Calculated properties

Task: estimate the r2SCAN result for CdMgSSe in Pmm2.
Answer: cell volume per atom 26 Å³ per atom

Task: estimate the PBEsol result for Cd1 Cr1 S1 Te1 in No. 156.
Answer: magnetization M 0.9 Bohr magnetons per atom